Calculated properties

| Compound | System | Method | Remark | ²⁹Si Fermi contact term [MHz] | Anisotropic HF interaction constant b for ²⁹Si (defined by A∥ = a + 2b) [MHz] |
|---|---|---|---|---|---|
| diamond cubic elemental silicon | carbon–carbon complex ($\mathrm{C_{i}}$–$\mathrm{C_{i}}$), charge -1, spin 1/2, about Cs symmetry, nucleus: Si with 4 Si at 2.31 to 2.36 Å, 3.35 Å from the atom with the most spin, mean of 2 alike | PBEsol on HSE06 geometries | the isotropic part lacks core polarization | -67.8 | -4.94 |